Simulation summary

According to r²SCAN, Zr19N20 (zirconium nitride) [R3m] has a formation energy from the elements of -1.9 eV/atom.
According to HSE06, Mg4TcN5 (magnesium technetium nitride) [I-4] has a computed electronic band gap of 2.6 eV.
At the r²SCAN+rVV10 level, TlF3·H2O [C2/m] shows an average volume per atom of 11 Å³ per atom.
At the r²SCAN level, Ag3SiO4 [C2/c] shows a mass per unit volume of 6.43 g/cm³, a decomposition energy (negative if stable) of 15 meV atom⁻¹, a cohesive energy (E_coh) of 4.30 eV/atom and a D(EF) of 0.43 per eV per atom.
At the r²SCAN level, the (0001) surface plane of Ni4Cu7Ga intermetallic [P63] (remark: on the NiCuGa side of (0001), next to Cu and Ni) shows an adsorption energy ΔE_ads of H2 dissociated into neighboring fragments, calculated with r2SCAN of -0.40 eV.
According to r²SCAN+rVV10, Li2CaMg2GeTe2 [R-3m] has a formation energy from the elements of -1.0 eV/atom.
According to r²SCAN+DMFT at 600 K with a fixed double counting, Fe7Ni8Ge8 [F-43m] (double counting: fixed, kelvin: 600) has a relative DMFT spectral weight of the magnetic ions at the poorer gap edge (taken as 0 for no gap or a gap set by a wide band) of 0.00 %.
At the r²SCAN+rVV10 level, RbPa3O8 (rubidium protactinium oxide) [P-3m1] shows a formation energy from the elements of -3.6 eV/atom.